ScMgRhPd (space group F-43m, cubic) was studied in DFT-r2SCAN, where its dNN(Mg–Rh) equals 2.76 angstrom, its dNN(Sc–Pd) equals 2.76 angstrom and its dNN(Sc–Rh) equals 2.76 angstrom.
Within r2SCAN+rVV10, C12H17N3O2S (space group Pc) is found to have a dNN(C–S) of 1.69 angstrom.
Within DFT-r2SCAN, Sm2Co3Ga9 (space group Cmcm, orthorhombic) is found to have a dNN(Co–Ga) of 2.51 angstrom and a dNN(Sm–Ga) of 2.98 angstrom.
ZrTa2Nb (space group P4/mmm) was studied in DFT-r2SCAN, where its dNN(Ta–Nb) equals 2.82 angstrom and its dNN(Zr–Ta) equals 3.04 angstrom.
W3Al (space group Cmcm, orthorhombic) was studied in DFT-r2SCAN, where its nearest-neighbour W–W distance equals 2.68 angstrom and its dNN(W–Al) equals 2.71 angstrom.
Within r2SCAN+rVV10, C18H34Ge4S2 (space group P-1, triclinic) is found to have a dNN(C–H) of 1.08 angstrom, a nearest-neighbour C–C distance of 1.38 angstrom, a dNN(C–S) of 1.72 angstrom and a dNN(Ge–C) of 1.94 angstrom.
Within DFT-r2SCAN, Ba5Ca4Mg2 (space group Pbam, orthorhombic) is found to have a dNN(Ca–Mg) of 3.53 angstrom, a dNN(Ba–Mg) of 3.74 angstrom and a dNN(Ba–Ca) of 4.19 angstrom.
Within DFT-r2SCAN, SrYRh2 (space group P4/mmm, tetragonal) is found to have a dNN(Y–Rh) of 2.90 angstrom and a dNN(Sr–Rh) of 3.18 angstrom.
Within DFT-r2SCAN, Mn23B2C4 (space group Imm2, orthorhombic) is found to have a dNN(Mn–C) of 2.03 angstrom, a dNN(Mn–B) of 2.13 angstrom and a nearest-neighbour Mn–Mn distance of 2.34 angstrom.
Na2FeAlO4 (space group P2/m, monoclinic) was studied in r2SCAN+U, where its dNN(Al–O) equals 1.94 angstrom, its dNN(Fe–O) equals 2.03 angstrom and its dNN(Na–O) equals 2.31 angstrom.
Ni12AlSn3 (space group P4/mmm, tetragonal) was studied in DFT-r2SCAN, where its dNN(Ni–Al) equals 2.48 angstrom, its nearest-neighbour Ni–Ni distance equals 2.48 angstrom and its dNN(Ni–Sn) equals 2.59 angstrom.
BiSc5Te4 (space group Immm, orthorhombic) was studied in r2SCAN+rVV10, where its dNN(Sc–Te) equals 2.93 angstrom and its dNN(Bi–Sc) equals 2.94 angstrom.
Within r2SCAN+rVV10, C18H20CdN6O8 (space group P-1) is found to have a dNN(O–H) of 0.98 angstrom, a dNN(C–H) of 1.08 angstrom, a dNN(C–O) of 1.26 angstrom, a dNN(C–N) of 1.31 angstrom, a nearest-neighbour C–C distance of 1.38 angstrom and a dNN(Cd–O) of 2.32 angstrom.
Y5AuSb2 (space group Pnma, orthorhombic) was studied in r2SCAN+rVV10, where its dNN(Y–Au) equals 2.87 angstrom and its dNN(Y–Sb) equals 3.13 angstrom.
La3Rh2 (space group R-3c, rhombohedral) was studied in DFT-r2SCAN, where its dNN(La–Rh) equals 2.88 angstrom.
La3Ir2Zn4 (space group C2/m) was studied in DFT-r2SCAN, where its nearest-neighbour Zn–Zn distance equals 2.52 angstrom, its dNN(Ir–Zn) equals 2.58 angstrom and its dNN(La–Ir) equals 3.05 angstrom.
Within DFT-r2SCAN, Ba2Pt7Ga12 (space group P-6, hexagonal) is found to have a dNN(Pt–Ga) of 2.54 angstrom, a dNN(Ba–Ga) of 3.26 angstrom and a dNN(Ba–Pt) of 3.32 angstrom.
Within DFT-r2SCAN, Fe5Ni6Ir (space group Immm, orthorhombic) is found to have a dNN(Fe–Ni) of 2.49 angstrom, a nearest-neighbour Fe–Fe distance of 2.51 angstrom and a dNN(Fe–Ir) of 2.54 angstrom.
Within DFT-r2SCAN, LaIr (space group Cmcm, orthorhombic) is found to have a nearest-neighbour Ir–Ir distance of 2.79 angstrom and a dNN(La–Ir) of 2.99 angstrom.
AcScZn2Al2 (space group P-3m1, trigonal) was studied in DFT-r2SCAN, where its dNN(Zn–Al) equals 2.56 angstrom, its dNN(Sc–Zn) equals 2.93 angstrom and its dNN(Ac–Al) equals 3.46 angstrom.
Within r2SCAN+rVV10, La2YAuTe5 (space group Cmc21, orthorhombic) is found to have a dNN(Au–Te) of 2.72 angstrom, a dNN(Y–Te) of 2.97 angstrom and a dNN(La–Te) of 3.24 angstrom.
La2Mg3Ni2Zn (space group Cm, monoclinic) was studied in DFT-r2SCAN, where its dNN(La–Ni) equals 2.64 angstrom, its dNN(Mg–Ni) equals 2.65 angstrom and its dNN(Ni–Zn) equals 2.65 angstrom.
Within DFT-r2SCAN, Ba4Zn3Si5 (space group P-6m2) is found to have a nearest-neighbour Si–Si distance of 2.48 angstrom, a dNN(Zn–Si) of 2.48 angstrom, a dNN(Ba–Si) of 3.50 angstrom and a dNN(Ba–Zn) of 3.50 angstrom.
Within r2SCAN+U, Sr2LaV3O9 (space group C2/m, monoclinic) is found to have a dNN(V–O) of 1.81 angstrom, a dNN(La–O) of 2.65 angstrom and a dNN(Sr–O) of 2.68 angstrom.